Q: What does r2SCAN + T-matrix and Boltzmann transport give for a Cu substitutional on Mg in rocksalt MgO (uncharged, spin moment 1 μ_B per defect, 1e20 defects per cm³) (remark: this method missed its lab check; leaves out scattering by the defect's spin or reorientation)?
A: The suppression of the phonon thermal conductivity at 300 K is 20 % and the increase in thermal resistivity at 300 K is 4.7 m K/kW.

Task: estimate the rev-vdW-DF2 result for the band of the Si-O stretch of O bonded to Hf and Si (mixed with the Hf-O stretch of O bonded to Hf and Si; one mode per cell) at the reacting site before the step Hf-O-H* + HfCl4 → Hf-O-HfCl3* + HCl (earlier: HfCl4 binds at O-H and loses Cl as HCl, then H2O replaces the grafted group's Cl with OH, releasing HCl (three times)) on α-cristobalite SiO2(101) with 4.9 single silanols per nm² (1.6 nm² cell) (remark: not checked against measurements).
Answer: infrared intensity I_⊥ (per cell, field perpendicular to the surface plane) 470 km/mol

Q: What does binary-encounter-Bethe (BEB) theory on G0W0 levels//ωB97X-D3(BJ) give for gaseous GaH2Me (name: dihydrido(methyl)gallium) (remark: not checked against measurements)?
A: The total electron ionization cross section at 100 eV is 7.10 Å², the total electron ionization cross section at 200 eV is 5.73 Å², the total electron ionization cross section at 500 eV is 3.55 Å² and the total electron ionization cross section at 1000 eV is 2.25 Å².

Q: What does r²SCAN give for an O atom (bonded to 2 In and 2 Zn; 3.81 Å from the defect) at an O vacancy (charge +2; the missing O was bonded to 2 In, 1 Ga and 1 Zn; nearest metals In at 2.4 Å, In at 2.5 Å, Ga at 2.6 Å, Zn at 2.9 Å and Zn at 3.0 Å) in amorphous 3:2:1 indium-gallium-zinc oxide (remark: such values missed their lab check; a learned potential made the glass)?
A: The ¹⁷O quadrupolar coupling constant C_Q is 2.31 MHz and the quadrupolar asymmetry is 0.16.

Task: estimate the RPBE result for Sn_3 on W(110)-(2×1)-O (0.5 ML, threefold hollow sites) (prior to any reaction with the substrate) (remark: the same calculation in r2SCAN+rVV10 missed its lab check).
Answer: heaped or upright form energy, taken relative to the flat-lying form 0.56 eV

Q: What does rev-vdW-DF2 give for the band of the symmetric N-H stretch of weakly hydrogen-bonded NH2 bonded to Hf and Si (one mode per cell) at the reacting site before the step N-Hf(NH2)(NMe2)2* + NH3 → N-Hf(NH2)2(NMe2)* + HNMe2 (earlier: Hf(NMe2)4 binds at N-H and loses NMe2 as HNMe2, then NH3 replaces the grafted group's NMe2 with NH2, releasing HNMe2) on β-Si3N4(0001) with 6.0 NH2 and 6.0 NH per nm² (1.5 nm² cell) (remark: such values missed their lab check in r2SCAN+rVV10)?
A: The harmonic wavenumber is 3348 1/cm.

Task: estimate the DD-RSH-CAM result for interstitial Ag in zinc-blende AlP (F-43m) (remark: a lower state may be missing; this method missed its lab check).
Answer: maximum stable charge state, q_max 1 e and minimum stable charge q_min 0.00 e

Q: What does HSE06 give for a Mg substitutional on Ti in anatase (TiO2) (μ_tot(q = +1) = 1 μB, μ_tot(q = 0) = 0 μB) (remark: the same atoms are lower as another defect; such barriers missed their lab check, and real ones can be far lower)?
A: The classical barrier to electron trapping by the defect in charge state +1, from configuration-coordinate curves is 0.30 eV.

Q: What does r²SCAN give for a Ga atom (bonded to 4 O; to 5 O without the defect; 2.27 Å from the defect) at an O vacancy holding one H (charge -1; as H on metal; the missing O was bonded to 2 In and 2 Ga; nearest metals Ga at 1.9 Å, In at 2.1 Å, In at 2.2 Å, Ga at 2.3 Å and Ga at 3.6 Å) in In-Ga-O in the amorphous phase (In:Ga at. ratio 1:1) (remark: such values missed their lab check; a learned potential made the glass; metals trap two of the electrons, and in HSE06 such forms are almost never as stable as charge +1)?
A: The nuclear quadrupole coupling constant C_Q of ⁷¹Ga is 31.6 MHz and the quadrupolar asymmetry is 0.33.

Q: What does LAK on r2SCAN geometries give for a Ga atom (bonded to 4 O; 3.04 Å from the defect) at interstitial H (charge -1; as H on metal; nearest metals Ga at 1.5 Å, Ga at 2.8 Å, Ga at 3.0 Å, Ga at 3.3 Å and In at 3.4 Å) in In-Ga-O in the amorphous phase (In:Ga at. ratio 1:2) (remark: such values missed their lab check; a learned potential made the glass; usually not the lowest form at this charge; the sign means little, as η is near 1)?
A: The nuclear quadrupole coupling constant C_Q of ⁷¹Ga is 20.1 MHz.

Q: What does r2SCAN on HSE06 geometries give for a Mn substitutional on Hf in hafnon (HfSiO4) (charge +2, spin 5/2, about Cs symmetry, nucleus: O with 1 Si at 1.64 Å and 1 Hf at 2.15 Å, 2.83 Å from the atom with the most spin, mean of 2 alike)?
A: The eQV_zz/h at the ¹⁷O nucleus is -8.63 MHz and the atomic spin population (Voronoi partitioning) is 0.576 electrons.

Task: estimate the optB88-vdW//rev-vdW-DF2 result for Ni(CH2CHCH2)2_ad on the NiSi(111) facet terminated by both Ni and Si and already bearing N(CH3)2 at a surface density of 2.6 nm⁻² (simulation cell of 1.16 nm² in the surface plane) (remark: the same calculation in rev-vdW-DF2 missed its lab check on clean surfaces; the layer rearranges into a higher form than its reference, and a lower one may exist).
Answer: surface binding energy of the adsorbate, E_b (negative if bound) -1.68 eV

Task: estimate the HSE06 ΔSCF on r2SCAN+rVV10 geometries result for a surface N atom (bonded to 3 Ga, and to Hf of the adsorbate; 0.1 Å below the adsorbate-free surface's top heavy atom; one of 2 alike) beside intact adsorbed HfCl4 on clean GaN(10-10) surface (areal coverage of 1.01 per square nanometer) (remark: its lab check passed, but had no case like this).
Answer: N 1s binding energy (referenced to the vacuum level of the adsorbate-free surface, calibrated to one measured line) 401.81 eV and nitrogen 1s core-electron binding energy shift (ΔCEBE) from the same level in the substrate 0.02 eV

Task: estimate the detailed balance with unit sticking on rev-vdW-DF2 result for Zr(N(CH3)2)4 adsorbed on Al-terminated D023-ZrAl3(110) (remark: this method missed its lab check on binding energies).
Answer: log10 of the rate constant for desorption in s⁻¹ at 200 °C -2.6, log10 of the rate constant for desorption in s⁻¹ at 300 °C 1.9 and log10 of the rate constant for desorption in s⁻¹ at 400 °C 5.0

Q: What does PBEsol ΔSCF on r2SCAN+rVV10 geometries give for a surface O atom (bonded to H and Al, and to Zr of the adsorbate; 0.5 Å below the adsorbate-free surface's top heavy atom) beside reacted Zr(NEtMe)4 (turned into C12H33N4Zr (with H from the slab, on O)) on amorphous Al2O3 with 7.2 OH per nm² (coverage 0.45 per nm²) (remark: its lab check passed, but had no case like this; one small patch, and a learned potential made the glass; the surface is metastable, as it has a lower form; other products may be lower)?
A: The O 1s binding energy (referenced to the vacuum level of the adsorbate-free surface, calibrated to one measured line) is 536.88 eV and the oxygen 1s core-electron binding energy shift (ΔCEBE) from the same level in the substrate is 0.84 eV.

Task: estimate the r2SCAN molecular dynamics result for one impact of a neutral 25 eV Ar atom on TiN(111), with a full layer of O in the places of the next N (normal-incidence trajectory, lateral offset 0.46 Å from O (0.9 Å above top) and 1.34 Å from Ti (at top), T = 0 K, depths from the top host atom (positive into the slab)) (remark: one trajectory, not a mean).
Answer: potential energy change ΔV at 210.9 fs along the trajectory 8.50 eV and potential energy change ΔV at 253 fs along the trajectory 9.02 eV

Task: estimate the r²SCAN result for MgZnO2 (Pmc2₁) with Sb replacing 3.12% of the Mg atoms, a dopant density of 6.6×10²⁰ cm⁻³ (non-SOC calculation, ordered alloy host at its undoped r2SCAN lattice constants, periodic neutral impurity array) (remark: the same calculation in HSE06 missed its lab check).
Answer: calculated carrier-induced bandgap shift at matched electron density (undoped host, uniform neutralising background) -0.014 eV, blue shift of the absorption edge of the undoped host at the same electron concentration in jellium 0.747 eV, electron optical effective mass (undoped host, same electron concentration, jellium background) 0.438 m0 and bare plasma frequency ω_p of the dopant-free host with equally many electrons in jellium 1.44 eV

Q: What does ωB97X-D3(BJ) give for the product complex of the gas-phase ligand exchange Ti(CH3)Cl3 + Al(C2H5)3 → Ti(C2H5)(CH3)Cl2 + Al(C2H5)2Cl (singlet)?
A: The Ti–Cl separation for the bond that undergoes scission in the reaction is 2.50 Å, the bond order (Mayer) of the Ti–Cl bond broken on going from reactants to products is 0.55, the Al–C separation for the bond that undergoes scission in the reaction is 4.60 Å, the bond order (Mayer) of the Al–C bond broken on going from reactants to products is 0.00, the separation of the titanium and carbon atoms between which the reaction forms a bond is 2.03 Å and the Ti-C Mayer bond order (bond formed by the reaction) is 1.15.

Q: What does r2SCAN on r2SCAN+rVV10 geometries give for a surface Al atom (bonded to 3 N, and to N of the adsorbate; 0.1 Å above the adsorbate-free surface's top heavy atom; one of 3 alike) beside reacted Hf(NEtMe)4 (split into C9H24HfN3 (on Al and N) and C3H8N (on Al)) on clean AlN(10-10) surface (areal coverage of 0.59 per square nanometer) (remark: other products may be lower)?
A: The ground-state Bader charge of Al is 2.40 e, the final-state Bader charge of Al, including the core-hole charge is 2.65 e and the max–min spread in initial-state Al 2p3/2 chemical shifts among like atoms is 0.34 eV.

Task: estimate the HISS result for N on O's site near the interface of amorphous Al2O3 on β-Ga2O3(-201) (3.3 Å inside β-phase Ga2O3 from interface #1) (remark: one site in one model; a metastable level in HSE06; includes a wider rearrangement of the stack; an unsure charge correction; the same calculation in HSE06 missed its lab check).
Answer: thermodynamic transition level ε(+5/+4) relative to the β-Ga2O3 VBM 1.65 eV

Task: estimate the r²SCAN result for V_O near the a-La2O3/a-HfO2 interface (0.4 Å deep in the a-HfO2 layer measured from interface 2, bonded to 3 Hf and 1 La) (remark: one site in one model; a metastable level in HSE06; the glass itself may hold the carrier; not converged with the cell's size; the same calculation in HSE06 missed its lab check).
Answer: E(+1/0) − E_V, with E_V of amorphous La2O3 2.78 eV

Task: estimate the ωB97X-D3(BJ) result for the first-order saddle point on the gas-phase protolysis pathway from RuF5 + CH3CH2OH to Ru(CH3CH2O)F4 + HF (multiplicity 4).
Answer: length of the developing hydrogen–fluorine bond 1.05 Å and Mayer bond order (MBO) of the H–F bond being formed 0.66

Q: What does r2SCAN+rVV10 give for the reaction Si2H6(g) → SiH3* + SiH3* (dissociative adsorption; SiH3 goes to the In atom and SiH3 to the P atom) at two bonded surface atoms (bare In and bare P) on adsorbate-free InP(110) (periodic cell with a 1.47 nm² cross section)?
A: The Δμ_⊥ per cell after the step vs. the surface before it (positive outward, any gas product removed) is 0.00 e Å.

Q: What does r²SCAN give for Si on Hf's site near the interface of HfO2/SiO2 on Si(001) (1.9 Å into the amorphous HfO2 from interface 3, the second interface of SiO2 with HfO2, at a site bonded to 6 O, Fermi level at the VBM of Si, against Si and hcp Hf) (remark: one site in one model; not checked against measurements)?
A: The defect formation energy in charge state 0 is 2.93 eV.

Task: estimate the r²SCAN result for Br on F's site in orthorhombic YF3 (Pnma) (on the 4c site with 3 Y + 8 F neighbours at a mean 2.63 Å).
Answer: d_NN(Br–F) at q = +4 1.83 Å, magnitude of the Br displacement from its lattice site for defect charge +4 1.24 Å, d_NN(Br–F) at q = +2 1.96 Å, magnitude of the Br displacement from its lattice site for defect charge +2 0.63 Å, d_NN(Br–Y) at q = -3 2.67 Å and magnitude of the Br displacement from its lattice site for defect charge -3 0.31 Å

Q: What does HSE06 give for a N substitutional on O next to a La monovacancy in hexagonal La2O3 (P-3m1) (charge -3, spin 1/2, on the O site with 6 La at a mean 2.73 Å, about C1 symmetry, nucleus: N with 5 La at 2.42 to 2.77 Å, part of the defect and with the most spin)?
A: The p-orbital spin population in the atom's PAW sphere is 0.540 electrons.

Q: What does CCSD(T)//ωB97X-D3(BJ) give for NbH2Cl3 + H2 → NbH3Cl2 + HCl (gas-phase protonolysis) (remark: the same calculation in ωB97M-V missed its lab check on activation energies; its basis overbinds saddles with such heavy atoms, so the barrier is probably too low)?
A: The enthalpy of the singlet transition state relative to the separated reactants at 298 K is 116.6 kJ mol⁻¹.

Task: estimate the r2SCAN+rVV10 with PBEsol's Born charges and ε∞ result for Er/Ta co-substituted rutile TiO2 (1 Er and 1 Ta per 16 f.u., each replacing one Ti) (most stable configuration found, fully relaxed cell, monoclinic Cm, parent rutile axes with a ≤ b, monodomain, constant strain, T = 0 K) (remark: this method missed its lab check; the rutile cell can't hold a distortion that may lower it; functionals disagree on how polar it is; the cell is polar, so this may be a frozen ferroelectric's response; undoped rutile TiO2 comes out much too soft).
Answer: ΔD/(ε_0 ΔE) along b between E = ±1 MV/cm 233, induced polarisation along the b axis at 1 MV/cm, in the stiffer sense 20.42 μC/cm2, b-axis energy storage density (ESD) at 1 MV/cm in the stiffer sense 8.16 J/cm³, b-axis polarization induced by a 1 MV/cm field of the softer polarity 20.65 μC/cm2 and W_st (1 MV/cm, E ∥ b, softer sense) 8.11 J/cm³

Q: What does r2SCAN ΔSCF on r2SCAN+rVV10 geometries give for an Al atom (in C2H6Al; bonded to 2 C, and to 2 O of the surface) of the adsorbed product of the step O-H* + AlMe3 → O-AlMe2* + CH4 on hydroxylated wurtzite ZnO(10-10) with 3.0 terminal OH, 3.0 bridging OH and 3.0 H2O per nm² (areal coverage of 0.75 per square nanometer) (remark: not checked against measurements; the product may have lower forms)?
A: The core-level shift (CLS) of Al 2p3/2 relative to aluminum coordinated to 3 C in the free AlMe3 molecule is -1.72 eV, the initial-state Al 2p3/2 binding energy shift vs. Al bonded to 3 C in gas-phase AlMe3 is -0.67 eV and the ΔE_FS, final-state Al 2p3/2 shift relative to Al with 3 C neighbours in free trimethylaluminium is -1.05 eV.

Q: What does RPBE//rev-vdW-DF2 give for CH2CCHCC(ads) on NiAl(100) with Al termination (remark: the same calculation in rev-vdW-DF2 missed its lab check)?
A: The E_form using CH4 gas and H2 gas as references is 7.27 eV.

Task: estimate the RPBE at r2SCAN's lattice result for S on C's site next to Ti on Si's site in 4H-SiC (P63mc) (4H polytype, charge +2, C3v symmetry).
Answer: mean S–Si distance (defect S to 3 Si neighbours) 2.187 Å

Q: What does r2SCAN with HSE06 band edges give for a Rh substitutional on Ti in rhombohedral ordered PbZr0.5Ti0.5O3 (R3m) (remark: the carriers may be the host's own; a charge may not be stable; a further charge may be stable)?
A: The minimum stable charge q_min is -3 e.